DFT results

Q: What does r2SCAN give for an added Sn atom in CoSi2 (Fm-3m) (having taken the site of one Si, which it pushed off)?
A: The Sn offset from the closest perfect-lattice Si site is 0.05 Å.